Calculated properties

At the r²SCAN level, alluaudite-type NaCdIn₂(PO₄)₃ shows a Cd 4d orbital occupancy per atom of 10, an occupied Cd 4d band centre relative to the VBM of -5.88 eV, an In 5s orbital occupancy per atom of 0.5, an occupied In 5s band centre relative to the VBM of -6.18 eV, an In 5p orbital occupancy per atom of 0.7 and an occupied In 5p band centre relative to the VBM of -4.58 eV.

At the r²SCAN level, Hf₂Ta₂Pd (I4/mmm) shows a Hf 5d orbital occupancy per atom of 3.0, a band center ε_5d − EF of occupied Hf states of -2.05 eV, a Ta 5d orbital occupancy per atom of 4.1, a band center ε_5d − EF of occupied Ta states of -1.66 eV, a Pd 4d orbital occupancy per atom of 9.2 and a band center ε_4d − EF of occupied Pd states of -3.96 eV.

According to r²SCAN, ScPtGa₂ (Cmcm) has a Sc 3d orbital occupancy per atom of 1.8, a band center ε_3d − EF of occupied Sc states of -2.15 eV, a Pt 5d orbital occupancy per atom of 8.9, a band center ε_5d − EF of occupied Pt states of -3.95 eV, a Ga 4s orbital occupancy per atom of 1.1 and a band center ε_4s − EF of occupied Ga states of -7.08 eV.

At the r²SCAN level, La₂Pd₂Cu₃ (C2/m) shows a La 5d orbital occupancy per atom of 2.2, a band center ε_5d − EF of occupied La states of -2.42 eV, a La 4f orbital occupancy per atom of 0.2, a band center ε_4f − EF of occupied La states of -2.28 eV, a Pd 4d orbital occupancy per atom of 9.3 and a band center ε_4d − EF of occupied Pd states of -3.24 eV.

At the r²SCAN level, LaMg₆Sn₂ (P4/mmm) shows a La 5d orbital occupancy per atom of 2.3, a band center ε_5d − EF of occupied La states of -2.02 eV, a La 4f orbital occupancy per atom of 0.2, a band center ε_4f − EF of occupied La states of -1.25 eV, a Sn 5s orbital occupancy per atom of 1.6 and a band center ε_5s − EF of occupied Sn states of -7.65 eV.

At the r²SCAN level, MgSc₂Nb₃N₆ (C2/m) shows a Sc 3d orbital occupancy per atom of 1.5, a band center ε_3d − EF of occupied Sc states of -4.35 eV, a Nb 4d orbital occupancy per atom of 3.3, a band center ε_4d − EF of occupied Nb states of -4.22 eV, a N 2p orbital occupancy per atom of 4.2 and a band center ε_2p − EF of occupied N states of -4.92 eV.

At the r²SCAN level, SrMgAl (Imma) shows an Al 3p orbital occupancy per atom of 3.1 and a band center ε_3p − EF of occupied Al states of -1.83 eV.

At the r²SCAN level, Sr2Rh4Sb3As (P-4m2) shows an As 4s orbital occupancy per atom of 1.7, a band center ε_4s − EF of occupied As states of -11.51 eV, an As 4p orbital occupancy per atom of 3.7 and a band center ε_4p − EF of occupied As states of -3.72 eV.

At the r2SCAN+U level, Mg3V5O4(BO3)4 (P1) shows a V 3d orbital occupancy per atom of 3.2, an occupied V 3d band centre relative to the VBM of -2.60 eV, a B 2p orbital occupancy per atom of 1.0, an occupied B 2p band centre relative to the VBM of -7.17 eV, an O 2p orbital occupancy per atom of 5.1 and an occupied O 2p band centre relative to the VBM of -5.36 eV.

At the r²SCAN level, Pd2Au3Ga2 (C2/m) shows a Pd 4d orbital occupancy per atom of 9.4, a band center ε_4d − EF of occupied Pd states of -3.08 eV, an Au 5d orbital occupancy per atom of 9.7, a band center ε_5d − EF of occupied Au states of -4.72 eV, a Ga 4s orbital occupancy per atom of 1.2 and a band center ε_4s − EF of occupied Ga states of -7.16 eV.

At the r2SCAN+U level, huntite-type neodymium ferroborate shows a Nd 5d orbital occupancy per atom of 1.1, an occupied Nd 5d band centre relative to the VBM of -3.40 eV, a Fe 3d orbital occupancy per atom of 5.6, an occupied Fe 3d band centre relative to the VBM of -5.89 eV, a B 2p orbital occupancy per atom of 1.0 and an occupied B 2p band centre relative to the VBM of -4.80 eV.

At the r2SCAN+rVV10 level, PtIBr₃ (Cc) shows a Pt 5d orbital occupancy per atom of 8.4, an occupied Pt 5d band centre relative to the VBM of -4.06 eV, an I 5p orbital occupancy per atom of 5.1, an occupied I 5p band centre relative to the VBM of -1.48 eV, a Br 4p orbital occupancy per atom of 5.2 and an occupied Br 4p band centre relative to the VBM of -2.90 eV.

According to r²SCAN, ScRu₄B₄ (I4₁/acd) has a Sc 3d orbital occupancy per atom of 1.7, a band center ε_3d − EF of occupied Sc states of -2.19 eV, a Ru 4d orbital occupancy per atom of 7.2, a band center ε_4d − EF of occupied Ru states of -2.95 eV, a B 2p orbital occupancy per atom of 2.4 and a band center ε_2p − EF of occupied B states of -4.42 eV.

According to r2SCAN+rVV10, FrLiCdPo₂ (I4̄m2) has a Cd 4d orbital occupancy per atom of 10, an occupied Cd 4d band centre relative to the VBM of -8.35 eV, a Po 6p orbital occupancy per atom of 5.1 and an occupied Po 6p band centre relative to the VBM of -1.41 eV.

According to r2SCAN+rVV10, CsGe₂Cl₅ (I4/mcm) has a Cs 5p orbital occupancy per atom of 6.0, an occupied Cs 5p band centre relative to the VBM of -6.36 eV, a Ge 4s orbital occupancy per atom of 1.9, an occupied Ge 4s band centre relative to the VBM of -5.20 eV, a Ge 4p orbital occupancy per atom of 1.6 and a Cl 3p orbital occupancy per atom of 5.4.

At the r²SCAN level, La₂Ni₃Zn₂ (C2/m) shows a Zn 3d orbital occupancy per atom of 9.9 and a band center ε_3d − EF of occupied Zn states of -7.42 eV.

At the r²SCAN level, PbBeGeO₄ (Cm) shows a Pb 6s orbital occupancy per atom of 1.8, an occupied Pb 6s band centre relative to the VBM of -4.93 eV, a Pb 6p orbital occupancy per atom of 0.9, an occupied Pb 6p band centre relative to the VBM of -2.50 eV, a Ge 4s orbital occupancy per atom of 0.6 and an occupied Ge 4s band centre relative to the VBM of -7.41 eV.

At the r2SCAN+rVV10 level, MnSn₂SbSe₅ (Cmc2₁) shows a Mn 3d orbital occupancy per atom of 5.3, an occupied Mn 3d band centre relative to the VBM of -3.30 eV, a Sn 5s orbital occupancy per atom of 1.9, an occupied Sn 5s band centre relative to the VBM of -5.75 eV, a Sn 5p orbital occupancy per atom of 1.8 and a Sb 5s orbital occupancy per atom of 1.9.

At the r²SCAN level, LaTa₃O₉ (Pnma) shows a La 5d orbital occupancy per atom of 1.0, an occupied La 5d band centre relative to the VBM of -3.06 eV, a La 4f orbital occupancy per atom of 0.2, an occupied La 4f band centre relative to the VBM of -2.04 eV, a Ta 5d orbital occupancy per atom of 2.3 and an occupied Ta 5d band centre relative to the VBM of -3.98 eV.

According to r²SCAN, Au₃InGaSn (P2₁/m) has a Sn 5p orbital occupancy per atom of 2.5 and a band center ε_5p − EF of occupied Sn states of -3.79 eV.

According to r2SCAN+rVV10, Tl₂Sr₃I₈ (C2/m) has a Tl 6s orbital occupancy per atom of 2.0, an occupied Tl 6s band centre relative to the VBM of -3.66 eV, a Tl 6p orbital occupancy per atom of 0.9, an I 5p orbital occupancy per atom of 5.6 and an occupied I 5p band centre relative to the VBM of -1.14 eV.

At the r2SCAN+rVV10 level, Na5EuTaAs4 (Cc) shows an As 4p orbital occupancy per atom of 4.2 and an occupied As 4p band centre relative to the VBM of -2.44 eV.

At the r²SCAN level, LaMg₁₅ (P6̄m2) shows a La 5d orbital occupancy per atom of 3.9, a band center ε_5d − EF of occupied La states of -1.14 eV, a La 4f orbital occupancy per atom of 0.1 and a band center ε_4f − EF of occupied La states of -1.02 eV.

At the r2SCAN+U level, MgNiAu₂O₆ (C2/c) shows a Ni 3d orbital occupancy per atom of 8.1, a band center ε_3d − EF of occupied Ni states of -3.23 eV, an Au 5d orbital occupancy per atom of 8.6, a band center ε_5d − EF of occupied Au states of -4.42 eV, an O 2p orbital occupancy per atom of 5.0 and a band center ε_2p − EF of occupied O states of -3.29 eV.